Simulation summary

We ran MS1 on neutral antisite lithium on the selenium sublattice (LiSe) (3-fold site) in Cs2Li2ThSe4 in C2/m, no. 12 (27-atom host supercell, chemical potentials taken from the elemental phases) (remark: doubtful: it includes the strain energy of another functional's geometry) and found that its ΔEf is 5.53 eV.

When neutral antisite platinum on the nickel sublattice (PtNi) (site 3 of 3) in MoPt6Ni5 in Cmmm, no. 65 (36-atom host supercell, chemical potentials taken from the elemental phases) is calculated with r2SCAN, the ΔEf is 0.20 eV.

We ran PET-OMat-S (machine-learned potential) on neutral antisite silicon on the iron sublattice (SiFe) in MnFeSi2 in P4/mmm, no. 123 (32-atom host supercell, chemical potentials taken from the elemental phases) and found that its ΔEf is 2.33 eV.

When a neutral copper interstitial (Cu_i) in Rb2CdCl2Br2 in I4/mmm, no. 139 (35-atom host supercell, chemical potentials taken from the elemental phases) is calculated with PBEsol, the ΔEf is 1.98 eV.

When the neutral oxygen self-interstitial (O_i) in Y2VAsO8 in I-4m2, no. 119 (36-atom host supercell, chemical potentials taken from the elemental phases) is calculated with r2SCAN, the ΔEf is 1.36 eV.

When the neutral platinum self-interstitial (Pt_i) in RaPtBiO6 in P312, no. 149 (27-atom host supercell, chemical potentials taken from the elemental phases) is calculated with r2SCAN+rVV10, the ΔEf is 2.37 eV.

We ran PBEsol on the neutral boron self-interstitial (B_i) in MgB in R-3m, no. 166 (52-atom simulation cell, B-rich chemical potentials) and found that its ΔEf is 1.94 eV.

When the neutral copper self-interstitial (Cu_i) in RbCu2Br3 in Cmcm, no. 63 (24-atom host supercell, chemical potentials taken from the elemental phases) is calculated with r2SCAN+D3(BJ) (remark: doubtful: it includes the strain energy of another functional's geometry), the ΔEf is 2.39 eV.

When a neutral iridium-site vacancy (VIr) (next to 7 Hf and 4 Ir) in Hf6Ir5Rh in P-1, no. 2 (24-atom host supercell, chemical potentials taken from the elemental phases) is calculated with r2SCAN+rVV10 (remark: doubtful: it includes the strain energy of another functional's geometry), the ΔEf is 2.82 eV.

When a neutral molybdenum-site vacancy (VMo) in Ti2MoSi2 in P4/mbm, no. 127 (40-atom host supercell, chemical potentials taken from the elemental phases) is calculated with PET-OMat-S (machine-learned potential), the ΔEf is 2.70 eV.

When a neutral indium-site vacancy (VIn) in InGa2Al2N5 in I4mm, no. 107 (50-atom host supercell, chemical potentials taken from the elemental phases) is calculated with r2SCAN+SOC, the ΔEf is 3.66 eV.

When neutral antisite mercury on the selenium sublattice (HgSe) (site 3 of 4) in HgZn5Se6 in R3, no. 146 (24-atom host supercell, chemical potentials taken from the elemental phases) is calculated with PBEsol, the ΔEf is 3.61 eV.

When a neutral barium-site vacancy (VBa) (site 2 of 2) in Ba3ZrCr2O9 in P-3m1, no. 164 (30-atom host supercell, chemical potentials taken from the elemental phases) is calculated with r2SCAN (remark: doubtful), the ΔEf is 7.88 eV.

When neutral antisite magnesium on the palladium sublattice (MgPd) in MgPtPdAg in Pmmm, no. 47 (32-atom host supercell, chemical potentials taken from the elemental phases) is calculated with HSE06 (remark: doubtful: it includes the strain energy of another functional's geometry), the ΔEf is -0.58 eV.

When a neutral platinum-site vacancy (VPt) in FePtCu in Imm2, no. 44 (27-atom host supercell, chemical potentials taken from the elemental phases) is calculated with r2SCAN, the ΔEf is 2.26 eV.

We ran r2SCAN+D4 on neutral antisite arsenic on the indium sublattice (AsIn) in InGa2AlAs4 in Pmm2, no. 25 (32-atom host supercell, chemical potentials taken from the elemental phases) and found that its ΔEf is 2.10 eV.

When neutral antisite ruthenium on the aluminum sublattice (RuAl) in ZrRuAl in Cmcm, no. 63 (36-atom host supercell, chemical potentials taken from the elemental phases) is calculated with MACE-MPA-0 (machine-learned potential), the ΔEf is 1.21 eV.

We ran MACE-MPA-0 (machine-learned potential) on a neutral nitrogen-site vacancy (VN) (next to 3 Ta, 1 Ti and 2 Zr) in ZrTiTa2N4 in Pmm2, no. 25 (32-atom host supercell, chemical potentials taken from the elemental phases) and found that its ΔEf is 2.27 eV.

When a neutral magnesium-site vacancy (VMg) (site 2 of 2) in Mg2Cd3HgTe6 in P3m1, no. 156 (36-atom host supercell, chemical potentials taken from the elemental phases) is calculated with WC (remark: doubtful: it includes the strain energy of another functional's geometry), the ΔEf is 3.92 eV.

When neutral antisite gold on the palladium sublattice (AuPd) (site 3 of 3) in Pd2Au3Cu in C2/m, no. 12 (36-atom host supercell, chemical potentials taken from the elemental phases) is calculated with r2SCAN, the ΔEf is 0.15 eV.

We ran r2SCAN on a neutral oxygen-site vacancy (VO) (site 2 of 3) in KLaFe2O6 in P4/mmm, no. 123 (40-atom host supercell, chemical potentials taken from the elemental phases) and found that its ΔEf is 1.51 eV.

We ran r2SCAN on a neutral cadmium-site vacancy (VCd) (site 1 of 2) in ordered Cd0.75Zn0.25S in Amm2, no. 38 (32-atom host supercell, chemical potentials taken from the elemental phases) and found that its ΔEf is 4.41 eV.

When neutral antisite hafnium on the tin sublattice (HfSn) in a sheet of HfSnPtSe6 (36-atom host supercell, chemical potentials taken from the elemental phases) is calculated with PBEsol, the ΔEf is -3.06 eV.

When a neutral silver-site vacancy (VAg) in BaAgBi in P-6m2, no. 187 (24-atom host supercell, chemical potentials taken from the elemental phases) is calculated with PET-MAD-S 1.6 (machine-learned potential), the ΔEf is 0.34 eV.

We ran HSE06 on a neutral magnesium-site vacancy (VMg) in Mg2Cd4S3Se3 in P2/m, no. 10 (24-atom host supercell, chemical potentials taken from the elemental phases) (remark: doubtful: it includes the strain energy of another functional's geometry) and found that its ΔEf is 5.02 eV.

When a neutral oxygen-site vacancy (VO) in K2LaRuO6 in Fm-3m, no. 225 (30-atom host supercell, chemical potentials taken from the elemental phases) is calculated with MS-PBEl (remark: doubtful: it includes the strain energy of another functional's geometry), the ΔEf is 0.59 eV.

When a neutral nitrogen-site vacancy (VN) (site 6 of 6) in Sc2GaAl3N6 in P3m1, no. 156 (48-atom host supercell, chemical potentials taken from the elemental phases) is calculated with r2SCAN+D3(BJ)-ATM, the ΔEf is 4.55 eV.

When neutral antisite copper on the gallium sublattice (CuGa) in IrPdCuGa in F-43m, no. 216 (32-atom host supercell, chemical potentials taken from the elemental phases) is calculated with PBEsol, the ΔEf is 1.83 eV.

When a neutral C interstitial in trigonal BaSi2 in P-3m1 (27-atom cell, Si-rich) is calculated with AM05 (remark: doubtful: it includes the strain energy of another functional's geometry), the ΔEf is 2.18 eV.

We ran vdW-DF3-opt2 on a neutral silicon-site vacancy (VSi) (site 4 of 5) in ordered Si0.5Sn0.5 in Imm2, no. 44 (30-atom simulation cell, Sn-rich chemical potentials) (remark: doubtful: it includes the strain energy of another functional's geometry) and found that its ΔEf is 1.42 eV.

When the neutral oxygen self-interstitial (O_i) in CaCuO2 in P4/mmm, no. 123 (32-atom host supercell, chemical potentials taken from the elemental phases) is calculated with r2SCAN+D4, the ΔEf is 0.85 eV.

We ran SevenNet-0 (machine-learned potential) on a neutral gallium-site vacancy (VGa) (site 4 of 4) in AuGa5Te8 in C2, no. 5 (56-atom host supercell, chemical potentials taken from the elemental phases) and found that its ΔEf is 1.34 eV.